With r²SCAN+rVV10, we obtain for a free-standing (101) film of 4 cation layers cut from anatase (I41/amd) TiO2 (2×1 cell, with 1 × (O replaced by 2 F) on each face per 39 Å² cell) (remark: not checked against measurements; these methods wrongly put other TiO2 phases below rutile) an energy relative to the bulk rutile (P42/mnm) phase and free HF and H2O at 0 K of 56.6 meV per cation and an energy of the crystal that it was cut from relative to the bulk rutile (P42/mnm) phase of -4.3 meV per cation.